Computed values

r2SCAN predicts that the Σ57 (445)[1-10] symmetric tilt grain boundary in fcc Rh (remark: not checked against measurements) has a work of separation of the interface of 3.68 J m-2.
r2SCAN predicts that Σ3 (552)/(112)[1-10] asymmetric tilt grain boundary in fcc Ir (remark: not checked against measurements) has a work of separation of the interface of 5.17 J m-2.
r2SCAN predicts that the Σ49 (9-14)[11-2] symmetric tilt grain boundary in bcc W (remark: not checked against measurements) has a work of separation of the interface of 5.04 J m-2.
PBEsol predicts that the Σ27 (115)[1-10] symmetric tilt grain boundary in fcc Al (remark: not checked against measurements) has a work of separation of the interface of 1.84 J m-2.
RPBE predicts that the fcc copper (111) junction containing 7.5 boron atoms per square nanometre at the interface (written bottom/top, close-packed rows ∥, the two leads aligned with each other) (remark: the same calculation in r2SCAN missed its lab check; an idealized interface; the parted faces rebuild) has a smallest work of separation among the possible fracture planes of 1.92 J m-2.
RPBE predicts that the (40-43)[1-210] symmetric tilt grain boundary in hcp Ru (remark: not checked against measurements) has a work of separation of the interface of 4.03 J m-2.
PBEsol predicts that the Σ11 (77-1)/(-5-57) ATGB (tilt axis [1-10]) in fcc-Ag (remark: not checked against measurements; a lower structure may exist; the work of separation may be too high; may not be converged; may depend on the cell's size) has a work of separation of the interface of 1.78 J m-2.
PBEsol gives the Σ5 (110)/(7-10)[001] asymmetric tilt grain boundary in bcc Nb (remark: not checked against measurements; the work of separation may be too high; may not be converged; may depend on the cell's size) a work of separation of the interface of 3.62 J m-2.
RPBE gives the (10-11) twin grain boundary in WC-structure TaN (remark: not checked against measurements) a work of separation of the interface of 4.04 J m-2.
PBEsol predicts that the bcc Mo(001)/O/bcc Mo(001) junction with 6.7 O atoms per nm² (stack given from the bottom upwards, close-packed rows aligned) (remark: the same calculation in r2SCAN missed its lab check; an idealized interface) has a smallest work of separation among the possible fracture planes of 4.32 J m-2.
r2SCAN gives the Σ9 (111)/(-1-15)[1-10] asymmetric tilt grain boundary in CsCl-type NiAl (remark: not checked against measurements) a work of separation of the interface of 3.71 J m-2.